Calculated properties

At the r2SCAN ΔSCF level, an O atom (of a hydroxyl; neighbours Zn at 2.11 Å (which has 4 O), In at 2.28 Å (6 O), In at 2.37 Å (6 O); H at 0.975 Å; 0.97 Å from the defect) at interstitial H (charge +1; as a hydroxyl; nearest metals Zn at 2.5 Å, Zn at 2.5 Å, In at 2.8 Å, In at 2.8 Å and Ga at 2.9 Å) in amorphous InGaZnO$_{4}$ with a low mass density of 5.24 g cm⁻³ (remark: a learned potential made the glass; includes a lasting rearrangement of the glass; without the cell's charged background, about 0.2 eV higher per unit of positive charge) shows a core-electron binding energy shift ΔCEBE of O 1s from the O mean in the defect-free film of 1.44 eV. At the RPBE ΔSCF on r2SCAN+rVV10 geometries level, an O atom (bonded to 2 H, and to Al of the surface) of intact adsorbed H2O on bare NiAl(110) (coverage 1.08 per nm²) (remark: not checked against measurements) shows an O 1s BE shift from O with 2 bonded H neighbors in H$_{2}$O vapor (WF of the adsorbate-free surface added) of -1.20 eV.